GGA-PBEsol gives the orthorhombic ordered Si0.5Ge0.5 (010) surface (space group Pnnm, #58) (11.8-Å-thick slab passivated with hydrogen) a valence band maximum below the vacuum level of 4.46 eV.